Calculated properties

Calculations on an interstitial Al atom (Al_i) in Zn4SeS3 (P-43m) (alloy with ordered site occupancies) with DD-RSH-CAM yield a distance from the Al atom to its nearest neighbour, S (charge +3) of 2.23 Å and a distance from the Al atom to its nearest neighbour, S (charge -1) of 2.20 Å.